According to r2SCAN+rVV10, C14H26AuF6N10Ni2O4P (space group P-1) has a nearest neighbours (N–H) of 1.01 Å, a nearest neighbours (C–H) of 1.09 Å, a nearest neighbours (C–N) of 1.15 Å, a nearest neighbours (C–O) of 1.26 Å, a nearest neighbours (P–F) of 1.61 Å and a nearest neighbours (Au–C) of 1.99 Å.
At the r2SCAN level, Mg2TlCs2F7 (space group I4/mmm) shows a nearest neighbours (Mg–F) of 1.98 Å, a nearest neighbours (Tl–F) of 2.90 Å and a nearest neighbours (Cs–F) of 2.94 Å.
At the r2SCAN level, Au2La3N (space group C2/c) shows a nearest neighbours (La–N) of 2.29 Å and a nearest neighbours (La–Au) of 3.08 Å.
At the r2SCAN+U level, Co3Ag2F8 (space group C2/m) shows a nearest neighbours (Co–F) of 2.01 Å and a nearest neighbours (Ag–F) of 2.32 Å.
According to r2SCAN+rVV10, Lu2CAt2 (space group P-3m1) has a nearest neighbours (Lu–C) of 2.53 Å and a nearest neighbours (Lu–At) of 3.12 Å.
At the r2SCAN level, Ba3Sr2Ca2 (space group C2/m) shows a nearest neighbours (Sr–Ca) of 4.01 Å and a nearest neighbours (Ba–Ca) of 4.19 Å.
According to r2SCAN, Ba5Si6 (space group Cmmm) has a nearest neighbours (Si–Si) of 2.42 Å and a nearest neighbours (Ba–Si) of 3.42 Å.
At the r2SCAN+rVV10 level, Ba3ErSb3 (space group C2/c) shows a nearest neighbours (Er–Sb) of 3.03 Å and a nearest neighbours (Ba–Sb) of 3.33 Å.
According to r2SCAN, AlPt6Y2 (space group C2/m) has a nearest neighbours (Pt–Al) of 2.47 Å and a nearest neighbours (Y–Pt) of 2.96 Å.
At the r2SCAN level, Rh3Dy2Ge5 (space group Ibam) shows a nearest neighbours (Rh–Ge) of 2.37 Å and a nearest neighbours (Dy–Ge) of 2.96 Å.
At the r2SCAN level, Sn4Ga2Mn6La (space group P6/mmm) shows a nearest neighbours (Mn–Ga) of 2.66 Å, a nearest neighbours (Sn–Sn) of 2.84 Å, a nearest neighbours (Mn–Sn) of 2.91 Å and a nearest neighbours (La–Sn) of 3.10 Å.
At the r2SCAN+U level, CaCoF4 (space group I4/mcm) shows a nearest neighbours (Co–F) of 2.00 Å and a nearest neighbours (Ca–F) of 2.33 Å.
At the r2SCAN level, IrNiFeTa (space group Pmmm) shows a nearest neighbours (Fe–Ir) of 2.66 Å and a nearest neighbours (Ta–Ni) of 2.66 Å.
According to r2SCAN+rVV10, C18H24N2O10S2 (space group P-1) has a nearest neighbours (H–O) of 1.01 Å, a nearest neighbours (H–N) of 1.03 Å, a nearest neighbours (C–H) of 1.08 Å, a nearest neighbours (C–O) of 1.23 Å, a nearest neighbours (C–C) of 1.39 Å and a nearest neighbours (O–S) of 1.46 Å.
According to r2SCAN, HfFe4Cu (space group F-43m) has a nearest neighbours (Fe–Fe) of 2.41 Å, a nearest neighbours (Fe–Cu) of 2.84 Å and a nearest neighbours (Hf–Fe) of 2.84 Å.
At the r2SCAN+rVV10 level, ScTl2SbTe4 (space group P2/m) shows a nearest neighbours (Sc–Te) of 2.95 Å, a nearest neighbours (Sb–Te) of 3.05 Å and a nearest neighbours (Tl–Te) of 3.36 Å.
According to r2SCAN+rVV10, UOIBr2 (space group C2/m) has a nearest neighbours (U–O) of 2.16 Å, a nearest neighbours (U–Br) of 2.64 Å and a nearest neighbours (U–I) of 2.87 Å.
At the r2SCAN level, ZnIrSc4 (space group F-43m) shows a nearest neighbours (Sc–Ir) of 2.63 Å, a nearest neighbours (Zn–Zn) of 2.81 Å and a nearest neighbours (Sc–Zn) of 2.97 Å.
At the r2SCAN level, Sn2Zn4Sr3 (space group C2/m) shows a nearest neighbours (Zn–Zn) of 2.53 Å, a nearest neighbours (Zn–Sn) of 2.72 Å and a nearest neighbours (Sr–Zn) of 3.40 Å.
At the r2SCAN level, Ba8Pd4Pt (space group R-3m) shows a nearest neighbours (Ba–Pd) of 3.15 Å and a nearest neighbours (Ba–Pt) of 3.20 Å.
According to r2SCAN, BiZr2S (space group R3m) has a nearest neighbours (Zr–S) of 2.56 Å and a nearest neighbours (Zr–Bi) of 3.04 Å.
At the r2SCAN level, Zr3Ni2IrZn3 (space group P-62m) shows a nearest neighbours (Ni–Zn) of 2.56 Å, a nearest neighbours (Ir–Zn) of 2.59 Å and a nearest neighbours (Zr–Ni) of 2.73 Å.
According to r2SCAN, SrCa2Mg2Ga2 (space group R-3m) has a nearest neighbours (Mg–Ga) of 2.82 Å, a nearest neighbours (Ca–Ga) of 3.13 Å and a nearest neighbours (Sr–Mg) of 3.58 Å.
At the r2SCAN+rVV10 level, PuScRbBr6 (space group P-31c) shows a nearest neighbours (Sc–Br) of 2.70 Å, a nearest neighbours (Pu–Br) of 2.94 Å and a nearest neighbours (Rb–Br) of 3.35 Å.
At the r2SCAN level, NiCoMnGe (space group F-43m) shows a nearest neighbours (Co–Ge) of 2.50 Å, a nearest neighbours (Mn–Co) of 2.50 Å and a nearest neighbours (Mn–Ni) of 2.50 Å.
According to r2SCAN, Hf2Ti4Ga3C3 (space group C2/c) has a nearest neighbours (Ti–C) of 2.11 Å, a nearest neighbours (Hf–C) of 2.25 Å and a nearest neighbours (Ti–Ga) of 2.78 Å.
According to r2SCAN, Mo12V6Nb (space group P-1) has a nearest neighbours (V–Mo) of 2.62 Å, a nearest neighbours (Mo–Mo) of 2.66 Å and a nearest neighbours (Nb–Mo) of 2.71 Å.
At the r2SCAN level, In2LaCa (space group P4/mmm) shows a nearest neighbours (Ca–In) of 3.39 Å and a nearest neighbours (La–In) of 3.39 Å.
According to r2SCAN, Nb3CrRu2 (space group Cmmm) has a nearest neighbours (Nb–Cr) of 2.65 Å and a nearest neighbours (Nb–Ru) of 2.69 Å.
According to r2SCAN, In3Ni12V (space group P4/mmm) has a nearest neighbours (Ni–Ni) of 2.45 Å, a nearest neighbours (V–Ni) of 2.45 Å and a nearest neighbours (Ni–In) of 2.58 Å.
At the r2SCAN level, GaZnCa6 (space group I4/mmm) shows a nearest neighbours (Ca–Ga) of 3.17 Å, a nearest neighbours (Ca–Zn) of 3.17 Å and a nearest neighbours (Ca–Ca) of 3.49 Å.
At the r2SCAN level, PuCuCaSe3 (space group Cmcm) shows a nearest neighbours (Cu–Se) of 2.43 Å, a nearest neighbours (Pu–Se) of 2.90 Å and a nearest neighbours (Ca–Se) of 3.01 Å.